Computed values

Q: What does PBEsol give for SrPd₂Sn₂ (space group C2/m, monoclinic)?
A: The density of states within about 0.2 eV of the Fermi level is 0.448 states/eV per atom, the Drude plasma energy (mean over directions) is 4.902 eV and the resistivity times mean free path, ρλ (mean over directions) is 15.10 10⁻¹⁶ Ω m².

Q: What does rVV10 give for TiPt2S2Se4 (space group P3m1) (on the lattice of HfPt2S2Se4)?
A: The calculated band gap is 0.00 eV.